Calculated properties

When Cl migration by the vacancy mechanism in rutile SnO2 in P42/mnm (path: the lowest for long-range travel, on O's site, paired with a vacancy of O, charge +3) is calculated with DFT (r2SCAN) (remark: a rival form or path lies close; not checked against measurements), the lowest principal value of the saddle's elastic dipole less the ground state's orientation average (positive if it expands the crystal) is -17.8 eV, the middle principal value of the saddle's elastic dipole less the ground state's orientation average (positive if it expands the crystal) is 4.3 eV and the highest principal value of the saddle's elastic dipole less the ground state's orientation average (positive if it expands the crystal) is 17.1 eV.
We ran detailed balance with unit sticking on r2SCAN+rVV10//rev-vdW-DF2 on AlCl adsorbed on W(110) (remark: the same calculation in rev-vdW-DF2 missed its lab check on binding energies) and found that its log10 of the desorption rate constant in s⁻¹ (200 °C) is -19.6, its log10 of the desorption rate constant in s⁻¹ (300 °C) is -13.5 and its log10 of the desorption rate constant in s⁻¹ (400 °C) is -9.3.
When 2H-phase WS2 (P63/mmc) with 4.17% Ta-for-W substitution (dopant concentration 7.7×10²⁰ cm⁻³) (layered bulk crystal, periodic neutral dopants, pristine r2SCAN+rVV10 cell, no SOC) is calculated with r2SCAN on r2SCAN+rVV10 geometries (remark: not checked against measurements), the dopant scattering potential for holes (rms matrix element times cell volume, between states 0.66 Å⁻¹ apart and 0.67 eV from the band edge) is 88 eV Å³.
When gaseous Cu(OAc) (name: (acetato)copper) is calculated with ωB97M-V//ωB97X-D3(BJ) (remark: not checked against measurements; the double hybrid and the other functionals disagree), the vertical ionization energy is 8.93 eV and the adiabatic ionization energy is 8.51 eV.
When N-doped Pca2₁ ZrO2 with N substituting on 6.25% of the anion sublattice and compensating O vacancies on 3.12% of O sites (relaxed lattice, Zr32O58N4 simulation cell) is calculated with hybrid DFT (HSE06) (remark: not checked against measurements; the polar phase is strongly distorted; a more distorted form of the stress-free polar phase is lower), the mean optical permittivity is 4.86.
When the reaction RuO4 → RuO4* (in which the surface's Si-N bond parts) at a full inhibitor layer of HCOOH (bound by HCOOH + NH2* → CHO2* + NH3; 4.3 per nm²) on amorphous Si3N4 with 4.3 NH2 and 4.3 NH per nm² (1.16 nm² cell, gas at 10 Pa) is calculated with transition-state theory on optB88-vdW//r2SCAN+rVV10 (remark: not checked against measurements; from a constrained structure, not a true saddle; its edge-sharing tetrahedra may be unusually reactive; one patch of a glass that a learned potential made; other bonds change too; the slab has a lower form; with estimated vibrations), the log10 of the rate constant of the reaction from the adsorbed state in s⁻¹ (250 °C) is -23.8.
We ran r2SCAN+rVV10 on trichloro(cyclopentadienyl)hafnium adsorbed on a full inhibitor layer of acetylacetone (enol) (bound by Hacac → C5H7O2* + ½ H2; 2.5 per nm²) on bare (0001) face of ruthenium (slab cell with a surface area of 1.57 nm²) (remark: not checked against measurements) and found that its molecular adsorption energy (negative if bound) is -0.76 eV.
When polar orthorhombic (Pca21) ZrO2 with Gd on 6.25% of the cation sites, Ce on 3.12% of the cation sites and compensating vacancies on 1.56% of the O sites (stress-free, one quasi-random Zr29Gd2CeO63 cell) is calculated with DFT (PBEsol) (remark: not checked against measurements; 4f levels left out), the computed band gap (counting any defect levels) is 1.8 eV.
We ran DFT (r2SCAN) on tantalum mononitride (TaN) in P-6m2 (WC structure, uniaxial tensile stress along [0001] superimposed on a constant 4 GPa hydrostatic pressure, stress and strain measured from the pressurized state) and found that its transverse strain (perpendicular to the load and to [2-1-10], at 1% tensile strain) is -0.2 %, its transverse strain (perpendicular to the load and to [2-1-10], at 2.5% tensile strain) is -0.4 %, its transverse strain (perpendicular to the load and to [2-1-10], at 5% tensile strain) is -0.8 %, its transverse strain (perpendicular to the load and to [2-1-10], at 7.5% tensile strain) is -1.1 %, its transverse strain (perpendicular to the load and to [2-1-10], at 10% tensile strain) is -1.3 % and its transverse strain (perpendicular to the load and to [2-1-10], at 12.5% tensile strain) is -1.6 %.
We ran r2SCAN+rVV10 on the reaction SiMe2(tBu)(NMe2) → SiMe2(tBu)* + NMe2* (with further changes of bonds; SiMe2(tBu)(NMe2) = (tert-butyl)(dimethylamino)dimethylsilane) on a-HfO2 (6.7 OH/nm²) (slab cell with a surface area of 1.19 nm²) (remark: one patch of a glass that a learned potential made; other bonds change too) and found that its length of the new Si-O bond in the product is 1.63 Å and its length of the new N-Hf bond in the product is 2.43 Å.
When one impact of a neutral 25 eV Ar atom on Si(100)-(2×1):Br with one Br per dimer Si atom (incident along the normal, on a line that passes 0.93 Å from Br 2.1 Å above the top and 0.70 Å from Si at the top, slab at 0 K, depths below the host's highest atom, negative above it) is calculated with r2SCAN molecular dynamics (remark: one trajectory, not a mean), the gain in potential energy (at 1.2 fs) is -0.01 eV, the gain in potential energy (at 7.1 fs) is 0.04 eV, the gain in potential energy (at 13 fs) is 0.73 eV, the gain in potential energy (at 19.2 fs) is 4.79 eV, the gain in potential energy (at 26.8 fs) is 13.16 eV and the gain in potential energy (at 28.6 fs) is 12.42 eV.
We ran r2SCAN+rVV10 on rescaled rev-vdW-DF2 geometries on one As atom filling a single Co vacancy 0.2 Å beneath the Al/Co-terminated (110) facet of CoAl (As does not stay on-site when relaxed) (remark: the same calculation in rev-vdW-DF2 missed its lab check on pure metals; the slab may have a lower magnetic state) and found that its substitution energy (As taken from gaseous AsH3 minus 3/2 H2, Co returned to ferromagnetic solid Co) is -0.99 eV and its segregation energy (from the like site 4.1 Å deep, negative if this site is favored) is -3.65 eV.
We ran TASK on r2SCAN geometries on Si (Fd-3m) with B on 0.463% of the Si sites (2.3×10²⁰ cm⁻³) (periodic array of neutral dopants, at the undoped r2SCAN lattice, no spin-orbit coupling) (remark: the same calculation in HSE06 missed its lab check) and found that its computed change in the band gap (undoped host with as many holes in jellium) is 0.005 eV, its optical effective mass (undoped host with as many holes in jellium) is 0.305 m_e and its unscreened plasma energy (undoped host with as many holes in jellium) is 1.02 eV.
We ran harmonic transition-state theory on optB88-vdW//rev-vdW-DF2 on AlH(CH3)I* dissociation to Al(CH3)I* + H* on the (110) face of the γ phase of TiAl, Al-terminated (remark: the same calculation in rev-vdW-DF2 missed its lab check on barriers; the saddle has no imaginary mode on a rigid slab; the saddle is mainly another motion than the bond's breaking) and found that its log10 of the forward rate constant in s⁻¹ (200 °C) is 12.0, its log10 of the forward rate constant in s⁻¹ (300 °C) is 12.1, its log10 of the forward rate constant in s⁻¹ (400 °C) is 12.2, its log10 of the backward rate constant in s⁻¹ (300 °C, per site at unit coverages) is 8.0 and its log10 of the reaction probability per collision from the gas (300 °C) is 0.0.
We ran PBEsol on HSE06 geometries on an O–H defect pair (O_i–H_i) in hexagonal lanthana in P-3m1 (charge 0, spin 1/2, about Cs symmetry, nucleus: La with 7 O at 2.32 to 2.68 Å, 2.32 Å from the atom with the most spin) (remark: this charge is never the stable one) and found that its net spin on the atom (in its Voronoi cell) is 0.031 electrons.
We ran scalar-relativistic PBE0 on an isolated pair of neutral B and Os atoms (lowest electronic state found, relative to the separate atoms) (remark: not checked against measurements) and found that its interaction energy (0.2 Å apart) is 6054.3 eV, its interaction energy (0.25 Å apart) is 3694.1 eV, its interaction energy (0.3 Å apart) is 2415.1 eV, its interaction energy (0.35 Å apart) is 1637.7 eV, its interaction energy (0.4 Å apart) is 1137.3 eV and its interaction energy (0.45 Å apart) is 809.0 eV.
When an Al vacancy in Al3 Pd2 in P-3m1 is calculated with DFT (PBEsol) (remark: the same calculation in r2SCAN missed its lab check on diffusion in compounds), the effective formation energy (stoichiometric crystal at 300 °C) is 2.09 eV.
When a H interstitial in zinc-blende cadmium telluride (charge +1, C3v symmetry, atom: the defect's H, with 1 Te as neighbours) is calculated with DFT (r2SCAN), the single-atom (Einstein) wavenumber (stiffest axis, with all other atoms held) is 2000 cm-1, the single-atom (Einstein) wavenumber (middle axis, with all other atoms held) is 313 cm-1 and the single-atom (Einstein) wavenumber (softest axis, with all other atoms held) is 309 cm-1.
We ran transition-state theory on optB88-vdW//r2SCAN+rVV10 on the reaction [C2H3O2]* + MoCp2H2 → H* + [C2H3O2]MoH(C5H5)2* (MoCp2H2 = bis(cyclopentadienyl)dihydridomolybdenum) at a full inhibitor layer of acetic acid (bound by AcOH + OH* → C2H3O2* + H2O; 5.4 per nm²) on amorphous Al2O3 with 7.2 OH per nm² (1.11 nm² cell, gas at 10 Pa) (remark: not checked against measurements; a higher saddle may lie on the way; an unconfirmed saddle; one patch of a glass that a learned potential made; other bonds change too; the product can fall back, so it assumes a further step that takes 1 s; the reference layer relaxed to a lower form; the slab has a lower form; with estimated vibrations) and found that its log10 of the net rate per site in s⁻¹, ignoring competing reactions (150 °C) is -30.6, its log10 of the net rate per site in s⁻¹, ignoring competing reactions (250 °C) is -25.0 and its log10 of the net rate per site in s⁻¹, ignoring competing reactions (350 °C) is -22.6.
We ran ωB97M-V//ωB97X-D3(BJ) on the gas-phase dissociative ionization e⁻ + Ru(CO)3(CNMe) → Ru(CO)2(CNMe)⁺ + CO + 2 e⁻ (CNMe: methyl isocyanide) (remark: not checked against measurements; far from the other functionals) and found that its thermochemical threshold energy at 0 K is 7.88 eV.
We ran r2SCAN+rVV10 on Ge(100) slab with Cl surface coverage of 12.5 atoms per square nanometre, built from the bare p(2×2) surface with buckled dimers (A = 1.28 nm² per surface cell) (remark: a rebuilt layer, which a real surface needn't reach) and found that its mean Bader charge before the modification (surface Ge bonded to 1 Cl of the added atoms) is 0.00 e, its mean Bader charge after the modification (surface Ge bonded to 1 Cl of the added atoms) is 0.49 e, its mean length of the intact back bonds to Ge before the modification (surface Ge bonded to 1 Cl of the added atoms) is 2.495 Å and its mean length of the intact back bonds to Ge after the modification (surface Ge bonded to 1 Cl of the added atoms) is 2.464 Å.
We ran optB88-vdW//rev-vdW-DF2 on atomic Cl adsorbed on Al-terminated θ-CuAl2(001) precovered with 9.6 Cl per nm² (lateral cell area: 1.46 nm²) (remark: the same calculation in rev-vdW-DF2 missed its lab check on clean surfaces; the surface itself rearranges; an adsorbed state may be short-lived; the layer has a lower arrangement that the search missed; may include a further rebuilding of the surface) and found that its adsorption energy (negative if bound) is -3.53 eV and its change in adsorption energy from the clean surface (positive if weaker) is 0.40 eV.
When gas-phase bond cleavage in CdCl2⁻ yielding CdCl + Cl⁻ is calculated with ωB97M-V//ωB97X-D3(BJ) (remark: not checked against measurements), the dissociation energy at 0 K is 1.87 eV.
When Hf0.5Zr0.5O2 in the polar orthorhombic phase (space group Pca2_1, No. 29) with uncompensated V_O on 3.12% of O sites (no applied stress, one quasirandom Hf16Zr16O62 supercell, single-domain homogeneous reversal, Pbcm-mediated, O crossing from one side of the cation planes to the other) is calculated with r2SCAN+rVV10, the volume per cation site (at the transition state) is 32.28 Å³ and the computed band gap (at the transition state) is 2.1 eV.